## CrPO5 (P4/n), sheet, 2 layers
optPBE-vdW results
calculated VBM–CBM gap: 1.2 eV